Computed values

At the r²SCAN+rVV10 level, the reaction O-WCl4* + H2O2 → O-WCl3(OOH)* + HCl (co-reactant's ligand exchange; following O-H* + WCl5 → O-WCl4* + HCl; the grafted W is bonded to one O and one OH of the surface) on alpha-cristobalite SiO₂ (101) surface, single silanol coverage 4.9 /nm² (1.63 nm² cell) (remark: the saddle may be that of another motion) shows a lower bound on the size of the imaginary frequency along the reaction coordinate at the TS of 51 cm⁻¹.
According to r²SCAN on HSE06 geometries, a defect pair of interstitial H and Ta incorporated on the Zr sublattice in baddeleyite (zirconia) (charge -1, spin 1/2, about C1 symmetry, nucleus: O with 3 Zr at 2.15 to 2.20 Å, 1 H at 2.25 Å and 1 Ta at 2.25 Å, 2.25 Å from the atom with the most spin) (remark: in a test radical the isotropic part was over 25% off the all-electron value) has a Fermi contact hyperfine coupling a_iso of ¹⁷O of -0.43 MHz and a ¹⁷O anisotropic hfi parameter (A∥ − a)/2 of -2.01 MHz.
At the r²SCAN+rVV10 level, MoSe₂ (2H polytype, P63/mmc) containing 6.7×10²⁰ Zr atoms per cm³ on 4.17% of its Mo lattice sites (bulk layered crystal, periodic array of neutral dopants, at the undoped r2SCAN+rVV10 lattice, site symmetry -6m2) (remark: not checked against measurements) shows a mean nearest-neighbour distance of zirconium of 2.632 Å, a Zr offset from the regular lattice position of 0.00 Å and a mean NN distance dNN of the replaced atom (undoped host) of 2.530 Å.
At the DD-r²SCAN level, Cl on O's site next to Zr on Al's site in α-Al2O3 [R-3c] (in its lowest form at each charge) (remark: the spin is unsure; the supercell may bias an open shell's anisotropy; not checked against measurements) shows a lowest principal elastic dipole moment at charge 0 (positive sign: defect expands the lattice) of 31.0 eV, a second-largest principal component of the elastic dipole tensor for charge state 0 (positive if the defect expands the lattice) of 44.4 eV and a largest principal value of the elastic dipole tensor in charge state 0 (positive for lattice expansion) of 51.1 eV.
At the ωB97M-V//ωB97X-D3(BJ) level, the abstraction reaction Sn(CH₃)₄ + NH₂ → Sn(CH₂)(CH₃)₃ + NH₃ in the gas phase shows a κ_Eckart (highest TS, 100 °C) of 10, a κ_Eckart (highest TS, 200 °C) of 4, a κ_Eckart (highest TS, 300 °C) of 2.6 and a κ_Eckart (highest TS, 400 °C) of 2.
At the r²SCAN+rVV10 level, V_N near the h-BN/1L-WSe₂ interface (1.9 Å into the h-BN from interface 1) (remark: one site in one model; one charge is only metastable; includes a wider rearrangement of the stack; the same calculation in HSE06 missed its lab check) shows a Fermi level at the +1/0 charge-state crossover, relative to the monolayer WSe₂ VBM of 1.44 eV.
According to DFT (r2SCAN), an In atom (bonded to 5 O at 2.08 to 2.20 Å) in amorphous ternary oxide containing indium and gallium in a mole ratio of 1 to 1 (defect-free, quenched sample 6) (remark: such values missed their lab check, which had only other elements; a learned potential made the glass) has a C_Q (e²qQ/h) of ¹¹⁵In of -127 MHz and an asymmetry ηQ of the quadrupole coupling tensor of 0.86.
At the DFT (r2SCAN) level, O_i near the a-Al₂O₃/a-In₃GaZn₂O₈ interface (3.6 Å into the amorphous Al2O3 from interface 1, bonded to 1 Al + 1 In + 1 O at charge +1, bonded to 3 Al at charge -2) (remark: one site in one model; the glass itself may hold the carrier; the same calculation in HSE06 missed its lab check) shows a trap energy ET − EV for the 0/-2 transition, with respect to the a-In₃GaZn₂O₈ valence band of 0.83 eV.
According to ωB97M-V//ωB97X-D3(BJ), the gas-phase dissociative ionization e⁻ + ScCl2(NMe2) → ScCl2⁺ + NMe2 + 2 e⁻ (remark: not checked against measurements) has an Eth (thermochemical, 0 K) of 10.99 eV.
According to DFT (r2SCAN), an O atom (bonded to 3 Ga; 3.02 Å from the defect) at an O vacancy (charge +2; the missing O was bonded to 1 In and 2 Ga; nearest metals Ga at 2.1 Å, Ga at 2.3 Å, In at 3.2 Å, In at 3.4 Å and Ga at 3.5 Å) in amorphous In-Ga-Zn-O (In:Ga:Zn = 1:2:1) (remark: such values missed their lab check; a learned potential made the glass; the structure isn't a minimum in HSE06; includes a lasting rearrangement of the glass) has a C_Q (e²qQ/h) of ¹⁷O of 4.96 MHz and an asymmetry ηQ of the quadrupole coupling tensor of 0.68.
At the PBE0-D3(BJ)//ωB97X-D3(BJ) level, an intermediate of the gas-phase reaction MoH2Cp2 + Si(CH3)(OSiH3)3 → MoH2(CH3)Cp + Si(OSiH3)3(cyclo[CHCHCHCHCH]) (singlet, whose only reacting bonds are the old Mo-C and the new Mo-C; second reactant: a molecular model of a methyl; surface modeled: a low-k organosilicate) (remark: not checked against measurements) shows an enthalpy relative to the separated reactants at 298 K of 170.5 kJ mol⁻¹.
According to rev-vdW-DF2, the CHCHCHCHCCHCH* + O* → CHCHCCHCHCHC* + OH* step on the (100) surface of Rh has a C-H bond length in the transition state (breaking bond) of 1.38 Å, a H···O distance in the TS geometry (bond making) of 1.19 Å, a magnitude of the imaginary frequency at the transition state in the rigid-slab approximation of 1266 cm⁻¹, a net Bader charge on the adsorbate in the activated complex of -1.19 e and a ZPE correction to Ea,fwd of -0.11 eV.
At the ωB97M-V/SMD//B3LYP-D4 level, the reaction SiF₃-OZr(OH)₃ + OH⁻ (aqueous Si–O cleavage, Zr silicate cluster model) (3 further explicit waters, etchant at 1 mol/L, associative path) (remark: this method missed its lab check; the metal has fewer neighbors than in many solids, so may react far more easily than its film; the metal may hold too few waters; forms with a further bridge, which can be much lower, were left out) shows a gas-phase electronic contribution to ΔG‡ at 25 °C of 29.4 kJ mol⁻¹, a solvation part of ΔG_act (continuum model, T = 25 °C) of 23.9 kJ mol⁻¹, a ΔZPE term of the free-energy barrier ΔG‡ at 25 °C of -14.6 kJ mol⁻¹, a thermal enthalpy part of the Gibbs energy barrier at 25 °C of -4.9 kJ mol⁻¹ and a −TΔS‡ at 25 °C of 10.1 kJ mol⁻¹.
At the PBE0-D3(BJ)/SMD//B3LYP-D4 with no outer waters level, the aqueous equilibrium [Cu(H2O)6]²⁺ + C5HF6O2⁻ ⇌ [Cu(C5HF6O2)(H2O)4]⁺ + 2 H2O (ligand, in any protonation state: hexafluoroacetylacetonate) (remark: the same calculation in ωB97M-V/SMD missed its lab check; the method's mean absolute error on like measurements is 10.0 log units) shows a log K for binding at 25 °C of 9.1.
At the HSE06 on r²SCAN+rVV10 geometries level, antipolar orthorhombic (Pbca) ZrO2 with Be on 3.12% of the cation sites and compensating vacancies on 1.56% of the O sites (clamped to the polar phase's (001) plane at +2% biaxial strain, in its own lowest orientation, one quasi-random Zr31BeO63 cell) (remark: not checked against measurements) shows an energy relative to the polar orthorhombic Pca2_1 film of -6.9 meV per formula unit.
At the r²SCAN+rVV10 level, an M-phase (P21/c) HfO₂ (001) film with 6 layers of metal ions and vacuum on both sides (2×1 cell, bare, doped with 1 Be for Hf and 1 O vacancy per 53 Å² cell, dopants in the second cation layer) (remark: this method missed its lab check; the doped film is only metastable with the dopants in the middle) shows a Be segregation energy relative to the film center, negative when favorable of -1.140 eV per Be.
According to ωB97M-V/SMD//B3LYP-D4, aqueous Sn-O scission with H₃PO₄ as the etching species (Sn(OH)F₂-OSn(OH)₃ cluster for SnO₂) (3 further explicit waters, etchant at 1 mol/L, a path on which the metal first binds the new group) (remark: this method missed its lab check; includes the metal's uptake of water; the metal may hold too few waters; forms with a further bridge, which can be much lower, were left out) has a relative Gibbs energy of the pre-reactive complex (25 °C, separated reactants as zero) of -119.9 kJ mol⁻¹, a relative Gibbs energy of TS1 (Sn-O formation, 25 °C, separated reactants taken as zero) of -107.5 kJ mol⁻¹, a G(intermediate) − G(separated reactants) at 25 °C (bond intact, new non-aqua ligand on the metal) of -158.0 kJ mol⁻¹ and a ΔG of the product complex vs. separated reactants (25 °C) of -133.9 kJ mol⁻¹.
At the PBEsol + Boltzmann transport level, C14 YOs₂ (remark: the same calculation in r2SCAN missed its lab check; the phonons aren't converged; the lattice has imaginary phonons at 295 K in one or more functionals; the mean free path is too short for Boltzmann transport to be reliable) shows a ρph along the a axis at 673 K of 178 μΩ cm, a c-axis phonon-limited resistivity at 673 K of 102 μΩ cm and an average electrical resistivity over crystal directions at 673 K, phonon scattering only of 142 μΩ cm.
At the HSE06 on r²SCAN geometries level, an O atom (bonded to 3 In and 1 Zn; 2.61 Å from the defect) at an O vacancy (charge +2; the missing O was bonded to 4 In; nearest metals In at 2.4 Å, In at 2.4 Å, In at 2.7 Å, In at 2.9 Å and Zn at 3.6 Å) in amorphous ternary oxide containing indium and zinc in a mole ratio of 2 to 1 (remark: such values missed their lab check; a learned potential made the glass) shows a C_Q (e²qQ/h) of ¹⁷O of 4.67 MHz.
At the DFT (r2SCAN) level, Ru substituting for Al at the Σ11 (113)[1-10] symmetric tilt grain boundary in L12 Al3Sc (most stable site, one solute atom per 1.11 nm²) shows a nearest Al neighbour distance from the Ru solute of 2.68 Å, a nearest Sc neighbour distance from the Ru solute of 2.90 Å, a Bader partial charge of the Ru impurity atom of -2.55 e and a V_Vor(Ru solute) of 16.8 Å^3.
At the r²SCAN+rVV10 on rescaled rev-vdW-DF2 geometries level, Sc in place of one Ru atom 0.8 Å below the stepped Ru(10-15) surface (remark: the same calculation in rev-vdW-DF2 missed its lab check on pure metals) shows an E_sub (Sc replacing Ru, solid Sc and Ru as references) of -1.98 eV and a seg. energy (ref. like site at depth 3.9 Å, negative favors this site) of -1.41 eV.
At the DFT (r2SCAN) level, 1.5×10²¹ cm⁻³ Tl-doped Si₃Ge (P-4m2 host, Si-site dopant fraction 4.17%) (ordered alloy, periodic array of neutral dopants, site beside 2 Si and 2 Ge, at the undoped r2SCAN lattice, site symmetry mm2, no spin-orbit coupling) (remark: not checked against measurements; another form is close in energy, and other methods may prefer it; the band is ill-defined at some k-points; the mass is rough, as the band is strongly mixed) shows a doped-to-undoped band velocity ratio at the Fermi surface, corrected for supercell band folding of 0.97.
According to transition-state theory on RPBE//r²SCAN+rVV10, the reaction SiH2Cl2(g) → SiH2Cl* + Cl* (dissociative adsorption; SiH2Cl goes to the P atom and Cl to the Ge atom) at the two atoms of one dimer (bare Ge and bare P) on 2×1-reconstructed Ge(001), otherwise H-terminated (2.56 nm² cell) (remark: r2SCAN+rVV10 missed its lab check on barriers) has a log10 r (r in s⁻¹ per free site), from the gas phase at 1 Torr and 300 °C of -7.4, a log10 r (r in s⁻¹ per free site), from the gas phase at 1 Torr and 400 °C of -6.1 and a log10 r (r in s⁻¹ per free site), from the gas phase at 1 Torr and 500 °C of -5.1.
According to LAK on r²SCAN geometries, an O atom (bonded to 3 Ga; 3.65 Å from the defect) at an O vacancy holding two H (charge +2; as one H on metal and a hydroxyl; the missing O was bonded to 3 Ga; nearest metals Ga at 1.6 Å, Ga at 2.6 Å, Ga at 3.0 Å, Ga at 3.3 Å and Ga at 3.3 Å) in amorphous ternary oxide containing gallium and zinc in a mole ratio of 5 to 1 (remark: such values missed their lab check; a learned potential made the glass) has a C_Q (e²qQ/h) of ¹⁷O of 4.81 MHz.